Calculated properties

Task: estimate the r²SCAN+D3(BJ) result for InGeS₃ [C2/m, no. 12] (at p = 0.5 GPa).
Answer: largest Ge–ligand distance in the first coordination shell 2.263 Å and ΔV/V -1.572 %

Task: estimate the r²SCAN result for IrGe [Pnma, no. 62] (at p = 3 GPa).
Answer: largest Ge–ligand distance in the first coordination shell 2.584 Å and ΔV/V -1.613 %

Q: What does r²SCAN give for Ge₂Si₁₁C [Imm2, no. 44] (at p = 3 GPa)?
A: The largest Ge–ligand distance in the first coordination shell is 2.341 Å and the ΔV/V is -2.771 %.

Q: What does HSE give for ordered Sn₀.₁Ge₀.₁Si₀.₈ [Imm2, no. 44]?
A: The largest Ge–ligand distance in the first coordination shell is 2.407 Å.

Task: estimate the r²SCAN result for ordered Sn₀.₂₅Ge₀.₇₅O₂ [C2/m, no. 12] (uniaxially strained by -2% along [100]).
Answer: largest Ge–ligand distance in the first coordination shell 1.943 Å and average Poisson strain 0.639 %

Task: estimate the r²SCAN result for Ti₄Zr₂GeAs₂ [Amm2, no. 38].
Answer: largest Ge–ligand distance in the first coordination shell 3.069 Å

Task: estimate the r²SCAN result for ordered Cu₂Si₀.₅Ge₀.₅Te₃ [Cm, no. 8] ((100)-plane biaxial strain: -1.6%).
Answer: largest Ge–ligand distance in the first coordination shell 2.744 Å and out-of-plane strain normal to (100) 1.071 %

Task: estimate the r²SCAN result for Si2GeSn [P2/m] (+1% biaxial strain in the (010) plane).
Answer: largest Ge–ligand distance in the first coordination shell 2.571 Å and out-of-plane strain normal to (010) -0.579 %

Q: What does r²SCAN give for Rh₄La₃Ge₄ [Immm, no. 71] ((001)-plane biaxial strain: +3%)?
A: The largest Ge–ligand distance in the first coordination shell is 2.530 Å and the out-of-plane strain normal to (001) is -2.837 %.

Q: What does r²SCAN give for GeSi₁₃ [Cm, no. 8] (uniaxially strained by -0.8% along [010])?
A: The largest Ge–ligand distance in the first coordination shell is 2.397 Å and the average Poisson strain is 0.159 %.

Q: What does r²SCAN+D3(BJ) give for C₄H₆N₂Te₂Ge [Pmmn, no. 59] (at p = 4 GPa)?
A: The largest Ge–ligand distance in the first coordination shell is 1.915 Å and the ΔV/V is -22.46 %.

Q: What does r²SCAN give for V₂Ni₄Ge₅ [Ibam, no. 72] (uniaxially strained by -1% along [100])?
A: The largest Ge–ligand distance in the first coordination shell is 2.656 Å and the average Poisson strain is 0.298 %.

Q: What does HSE06+D3 give for MgGeO₃ [P2₁/m, no. 11] (uniaxially strained by +3% along [010])?
A: The largest Ge–ligand distance in the first coordination shell is 1.792 Å and the average Poisson strain is -0.470 %.

Q: What does HSE give for Ag₂GeS₃ [Cmc2₁, no. 36] ((100)-plane biaxial strain: +1.6%)?
A: The largest Ge–ligand distance in the first coordination shell is 2.362 Å and the out-of-plane strain normal to (100) is -1.800 %.

Q: What does r²SCAN give for ordered Zr₀.₅Ti₀.₅Ge₀.₅Si₁.₅ [C2, no. 5] (uniaxially strained by +1.2% along [001])?
A: The largest Ge–ligand distance in the first coordination shell is 3.391 Å and the average Poisson strain is -0.250 %.

Q: What does r²SCAN give for Ag₃GeS₄ [Pmn2₁, no. 31]?
A: The largest Ge–ligand distance in the first coordination shell is 2.237 Å.

Task: estimate the HSE result for GeSi₅ [C222, no. 21] ((001)-plane biaxial strain: +3%).
Answer: largest Ge–ligand distance in the first coordination shell 2.424 Å and out-of-plane strain normal to (001) -2.207 %

Task: estimate the r²SCAN result for Nb2Sn3Ge [Fdd2].
Answer: largest Ge–ligand distance in the first coordination shell 2.874 Å

Q: What does GGA-PBEsol give for BaEuAg2Cu2Ge4 [C222] (-1% uniaxial strain along [001])?
A: The largest Ge–ligand distance in the first coordination shell is 2.576 Å and the average Poisson strain is 0.325 %.

Task: estimate the r²SCAN result for ordered Hf₀.₂₅Zr₀.₂₅Ti₀.₅NbGe [Amm2, no. 38] (uniaxially strained by -1% along [100]).
Answer: largest Ge–ligand distance in the first coordination shell 2.797 Å and average Poisson strain 0.170 %

Q: What does r²SCAN give for SnGeO4 [Cmmm]?
A: The largest Ge–ligand distance in the first coordination shell is 1.941 Å.

Q: What does r²SCAN give for Si₂GeC₃ [Cm, no. 8] ((100)-plane biaxial strain: -0.8%)?
A: The largest Ge–ligand distance in the first coordination shell is 1.980 Å and the out-of-plane strain normal to (100) is 0.152 %.

Task: estimate the r²SCAN result for Bi₂GeO₅ [Cmc2₁, no. 36].
Answer: largest Ge–ligand distance in the first coordination shell 1.801 Å

Task: estimate the HSE result for wurtzite-stannite HgCu₂GeS₄ (at p = 8 GPa).
Answer: largest Ge–ligand distance in the first coordination shell 2.192 Å and ΔV/V -8.660 %